compound, space group, theory, enthalpy of formation [eV atom⁻¹]
LiSrPu2N4, Cmcm, r²SCAN, -1.22
Al₁₂Ga₃Zn, No. 123, r²SCAN, 0.05